Calculations on Th3ZrNi4 (#25) with r2SCAN yield a mean atomic volume of 20 Å^3/atom.

Calculations on Ru8PdPt (#160) with HSE06+D3 yield a mean atomic volume of 13 Å^3/atom.

Measurements on LaNi2 (phase not stated) find a formation enthalpy of -0.207 eV/atom. With r2SCAN, we obtain for LaNi2 (P6/mmm) a heat of formation of -0.3 eV/atom.

With r2SCAN, we obtain for ordered Sn0.75Ge0.25O2 (#15) a mean atomic volume of 11 Å^3/atom.

With PBEsol, we obtain for VW3C4 (#186) a mean atomic volume of 10 Å^3/atom.

With r2SCAN, we obtain for LuTh2SiC (Cmcm) a magnetic moment of 0.0 μB per atom.

Calculations on Ho6AsP4 (#63) with r2SCAN yield a Wulff shape elongation of 1.04, a flatness of the equilibrium crystal habit of 1.03, a relative area of the most exposed facet family in the Wulff construction of 49 %, a Wulff-averaged surface energy of 0.99 J/m², an E_f of a 5 nm nanoparticle of -1.493 eV/atom and a sphericity of the equilibrium crystal shape of 0.87.

With G0W0 from r²SCAN (with r²SCAN's spin-orbit coupling added), we obtain for TlBaBiTeO6 (F-43m) a calculated min. direct gap (G0W0, incl. SOC) of 3.10 eV and a calculated difference between the direct and fundamental band gaps (G0W0+SOC) of 0.42 eV.

Calculations on a (011) slab of Bi4O4Se3 (#38) with r²SCAN+rVV10 yield a surface energy per unit area of 0.6 J/m².

Calculations on the (001) surface of NiBi4 (P4/nbm) with RPBE yield a RPBE ΔE_ads(*O) of 1.36 eV, an OOH adsorption energy (RPBE) of 4.19 eV and a RPBE adsorption energy difference ΔE_O − ΔE_OOH of -2.83 eV.

Calculations on a (101) slab of Rb2BrClF8 (#71) with r2SCAN yield a surface energy per unit area of 0.2 J/m².

With r²SCAN with the RPA's correction, we obtain for a neutral O monovacancy in Ba2HfTaO6 (#225) a RPA-corrected oxygen vacancy formation energy of 7.08 eV.

With r²SCAN+rVV10, we obtain for La2ON (#141) a mean atomic volume of 18 Å^3/atom.

Calculations on TiNi6Si (P4/mmm) with r2SCAN yield a heat of formation of -0.4 eV/atom.

With r²SCAN+rVV10, we obtain for TlInUS3 (#63) a density of 6.54 g/cm3, a decomposition energy (negative if stable) of 121 meV atom⁻¹ and a cohesive energy of 4.41 eV/atom.

With r2SCAN, we obtain for a neutral Pt monovacancy in ordered Ta2.5Nb0.5Ir2PtAl2Sb (#5) (Pt-rich) an E_f of 5.8 eV.